Calculated properties

reaction of Si(NH2)3-NHSiH3 (SiN cluster model) with liquid water to break the Si-N bond, associative pathway in pure water, 3 extra explicit H2O by r²SCAN-D4/SMD//B3LYP-D4 (remark: this method missed its lab check) -> free energy of the pre-reaction complex with respect to the isolated reactants at 25 °C 6.3 kJ/mol, Gibbs free energy of the first transition state (Si-O bond formation) relative to the separated reactants at 25 °C 64.7 kJ/mol, free energy of intermediate 1 (adduct) at 25 °C with respect to the separated reactants -14.1 kJ/mol, ΔG(separated reactants → TS2) at 25 °C (H transfer) 21.7 kJ/mol, Gibbs free energy of the second intermediate (adduct) relative to the separated reactants at 25 °C 17.5 kJ/mol, Gibbs free energy of the third intermediate (adduct) relative to the separated reactants at 25 °C 4.3 kJ/mol
Zn/O co-doped Al0.75Sc0.25N (8.33% Zn on metal sites, 8.33% O on anion sites) constrained to the flat-layered hexagonal geometry, fully relaxed Al32Sc12Zn4N44O4 supercell, one special quasi-random structure by GGA-PBEsol (remark: not checked against measurements) -> lattice parameter a 3.405 Å, c-axis lattice parameter 4.280 Å
cubic AsB (F-43m), oxygen interstitial, charge state 0, 1×10²⁰ defects per cm³ by r²SCAN + T-matrix and Boltzmann transport (remark: this method missed its lab check; rough, as an atom is too loosely held to be harmonic) -> decrease in the lattice contribution to the thermal conductivity at 300 K 85 %, excess thermal resistivity at 300 K 4.0 m K/kW
alpha-quartz O2Si, aluminum-arsenic pair (Al_Si–As_Si), net charge 0 e by r2SCAN meta-GGA (remark: such values missed their lab check) -> O 1s binding energy shift relative to defect-free bulk in the initial-state approximation (single atom 2.9 Å from the defect centre) 1.50 eV, O 1s binding energy shift relative to defect-free bulk in the initial-state approximation (single atom 3.2 Å from the defect centre) 0.28 eV, Si 2p binding energy shift relative to defect-free bulk in the initial-state approximation (single atom 3.4 Å from the defect centre) -0.58 eV, Si 2p binding energy shift relative to defect-free bulk in the initial-state approximation (single atom 3.5 Å from the defect centre) 0.52 eV, Si 2p binding energy shift relative to defect-free bulk in the initial-state approximation (single atom 3.8 Å from the defect centre) -0.62 eV, Si 2p binding energy shift relative to defect-free bulk in the initial-state approximation (single atom 3.9 Å from the defect centre) 0.55 eV
the gas-phase ion-pair formation e⁻ + MeNHNH2 → NHMe⁺ (rearranged) + NH2⁻ + e⁻, parent molecule: methylhydrazine by PBE0-D3(BJ)//ωB97X-D3(BJ) (remark: not checked against measurements) -> thermochemical onset at 0 K 8.18 eV
reaction [Ru(H2O)6]³⁺ + C6H5N3 ⇌ [Ru(C6H5N3)(H2O)5]³⁺ + H2O in aqueous solution, ligand, in any protonation state: benzotriazole by PBE0-D3(BJ)/SMD//B3LYP-D4 with 12 explicit outer waters (remark: the same calculation in ωB97M-V/SMD missed its lab check; the method's mean absolute error on like measurements is 2.2 log units; a structure keeps a stray imaginary mode) -> log10 of the stability constant at 25 °C 4.5
Cu (Fm-3m), Cu-site Sb at the (111) ISF by RPBE on r²SCAN geometries (remark: not checked against measurements) -> segregation energy at the site closest to the fault plane (negative = bound) -0.105 eV
IrF6 adsorbed on Ir(211) already carrying 3.7 Al adatoms per square nanometre, in-plane cell area 1.09 nm² by RPBE//rev-vdW-DF2 (remark: the same calculation in rev-vdW-DF2 missed its lab check on clean surfaces; the surface itself rearranges; it may split as it lands) -> chemisorption or physisorption energy (negative if bound) -4.18 eV
stepped silicon (001)-(2×1) surface, rebonded SB edge structure, all other surface sites capped by H, reaction SiHCl3(g) → SiHCl2* + Cl* (dissociative adsorption) at the two atoms of the upper terrace's last dimer (bare Si and bare Si), A = 4.73 nm² per surface cell by transition-state theory on HSE06-D3(BJ)//r²SCAN+rVV10 (remark: r2SCAN+rVV10 missed its lab check on barriers; a bare dimer is flat rather than buckled in some state) -> log10 of the reaction rate per free site in s⁻¹ from the gas at 1 Torr and 400 °C 2.5, log10 of the reaction rate per free site in s⁻¹ from the gas at 1 Torr and 600 °C 2.3, log10 of the reaction rate per free site in s⁻¹ from the gas at 1 Torr and 800 °C 2.2, log10 of the reaction rate per free site in s⁻¹ from the gas at 1 Torr and 1000 °C 2.1, common logarithm of the rate constant in s⁻¹ for the adsorbed reactant to cross the barrier at 400 °C 9.8, common logarithm of the rate constant in s⁻¹ for the adsorbed reactant to cross the barrier at 600 °C 10.2
NiAl(110) (clean surface), reaction MoCl5 → MoCl4* + Cl* at a full inhibitor layer of aniline (bound by aniline → C6H6N* + ½ H2; 4.3 per nm²), A = 0.92 nm² per cell by optB88-vdW//r²SCAN+rVV10 (remark: not checked against measurements; the inhibitors move aside, over an unknown barrier; the top may be a constrained point on the way into the layer) -> apparent activation energy relative to the separated reactants 1.35 eV
reaction in water in which HO2⁻ oxidizes the Ge-H bond of Ge(SiH3)F2-H (a molecular model of SiGe), alternative path (not the lowest found) via multi-step oxidation, 3 extra explicit waters, 1 M etchant by ωB97M-V/C-PCM//B3LYP-D4 (remark: this method missed its lab check; probably too high, as this functional overestimates saddles with a long O-O bond; ωB97M-V's barriers for Ge and SiGe are far above those from measured etch rates) -> Gibbs free energy of activation ΔG‡ at 25 °C for the greatest climb from the reactants or any previously reached minimum 147.0 kJ/mol
Ru(CH2CHCHCH2)(PhEt) adsorbed on Ru(0001) precovered with 10.1 H per nm², 1.59 nm² cell, PhEt: ethylbenzene by optB88-vdW//rev-vdW-DF2 (remark: the same calculation in rev-vdW-DF2 missed its lab check on clean surfaces; the search may have missed a lower arrangement of the layer) -> chemisorption or physisorption energy (negative if bound) -2.75 eV, adsorption energy relative to that on the clean surface (positive = destabilized) 0.50 eV
rutile-structured TiO2, P21/c film, (101) orientation, epitaxially clamped to IrO2 by DD-PBE0 on r²SCAN+rVV10 geometries (remark: not checked against measurements) -> computed E_gap 3.02 eV
La/Nb co-doped tetragonal ZrO2 (P42/nmc) with 6.25% La and 6.25% Nb on the cation sites, fully relaxed Zr28La2Nb2O64 supercell, one special quasi-random structure by r²SCAN+rVV10 -> average QTAIM atomic charge of La 2.16 e, average QTAIM atomic charge of Zr 2.70 e, average QTAIM atomic charge of Nb 2.83 e, average QTAIM atomic charge of O -1.34 e
P21/c Hf0.5Zr0.5O2 with 6.25% of the cations replaced by Ni, charge-balanced by O vacancies at 3.12% site concentration, fully relaxed Hf15Zr15Ni2O62 supercell, one special quasi-random structure by DFT-LDA (remark: the gap is narrow, which makes responses unsure) -> orientationally averaged static dielectric constant, clamped cell 17.9, smallest principal component of the clamped static dielectric tensor 15.1, intermediate principal static κ at fixed strain 18.6, largest principal static dielectric constant at fixed strain 20.0
H3O⁺-mediated hydrolysis of the Si–C bond of the SiC or SiCO model cluster Si(OH)3-CH2CH2SiH3 in water, microsolvated by 3 additional H2O, c(etchant) = 1 mol/L, dissociative path by r²SCAN-D4/SMD//B3LYP-D4 (remark: this method missed its lab check; no saddle was found, so a constrained structure stands in for it; probably too high, as the hydronium must stay beside the bond) -> ΔG(TS2, Si–O formation + H transfer) vs. separated reactants at 25 °C 104.8 kJ/mol
gaseous C(OH), name: hydroxocarbon by ωB97X-D3(BJ) -> net atomic charge of carbon in the Hirshfeld scheme -0.10 e, Hirshfeld charge on the hydroxyl group 0.10 e, C Hirshfeld spin population 0.83, Hirshfeld Nα − Nβ for the hydroxo ligand 0.17
clean W(110) surface, reaction C6H6 → C6H5* + H* (by C-H scission), A = 1.13 nm² per cell by optB88-vdW//r²SCAN+rVV10 (remark: not checked against measurements) -> final-state energy with products adsorbed, relative to reactants at infinite separation -2.33 eV
ZrCl4 adsorbed on Si-terminated ZrSi2(021) (axes c < a < b) by rev-vdW-DF2 -> adsorption-induced change in zero-point energy 0.03 eV, Bader net charge Q_ads -0.54 e, ΔWF on adsorption, 0.92 nm² per adsorbate 0.89 eV, wavenumber of the stiffest harmonic adsorbate mode 360 cm-1
adsorbate-free Cu2O(111), ordered monolayer of the phosphonic acid C10H6F17O3P (R-PO(OH)2 → RPO3H* + H*, R = 1H,1H,2H,2H-perfluorodecyl, H* on a surface anion), surface density 2.15 molecules per nm², 2 in each cell by rev-vdW-DF2 (remark: not checked against measurements; a non-stoichiometric surface may be more stable; a proton has passed between the heads, so the equation gives their average form; includes a rearrangement of the surface) -> average reaction energy per adsorbate (uncoated surface and gas as reference, negative = favourable) -2.88 eV, areal reaction energy ΔE/A (uncoated surface and gas as reference, ΔE < 0 favorable) -6.2 eV/nm²
an interstitial H2 molecule in amorphous In-Ga-Zn oxide (In:Ga:Zn = 2:3:1), mean over sites beside voids by DD-PBE0 + transition-state theory with r²SCAN prefactors (remark: a learned potential made the glass; not checked against measurements) -> log10 hop frequency per second over the lowest barrier taking H2 to one H bonded to a metal plus a hydroxyl, charge 0, 100 °C 4.1, log10 hop frequency per second over the lowest barrier taking H2 to one H bonded to a metal plus a hydroxyl, charge 0, 250 °C 6.3, log10 hop frequency per second over the lowest barrier taking H2 to one H bonded to a metal plus a hydroxyl, charge 0, 400 °C 7.5
gas-phase reaction SiF3CH3 → CH3F + SiF2 by transition-state theory on ωB97M-V//PBE0-D3(BJ) with Lindemann falloff (remark: this method missed its lab check on main-group rates) -> log10(k/s⁻¹) at 300 °C and 100 Pa N2 -31.7
otherwise H-covered Si(001)-2×1, with one Ga atom in the nearest like top site that isn't bonded to the site, reaction SiHCl3(g) → SiHCl2* + Cl* (dissociative adsorption) at the two atoms of one dimer (bare Si and bare Si), no H on Ga, 2.36 nm² cell by r²SCAN+rVV10 -> d(Si–Si) at the TS (bond formed) 3.11 Å, d(Cl–Si) at the TS (bond formed) 2.47 Å, transition-state interatomic distance of the Si–Cl bond broken in the reaction 2.15 Å, lower bound on the imaginary frequency of the transition state 89 cm-1
H atom transfer from adsorbed CH3CHCH to the Al-terminated θ-CuAl2(001) surface, leaving CH3CHC* by harmonic transition-state theory on RPBE//rev-vdW-DF2 -> log10 of the forward rate constant in s⁻¹ at 200 °C 2.5, log10 of the forward rate constant in s⁻¹ at 300 °C 4.5, log10 of the forward rate constant in s⁻¹ at 400 °C 5.8, log10 of the reverse reaction rate per site in s⁻¹ at unit coverages and 300 °C 8.8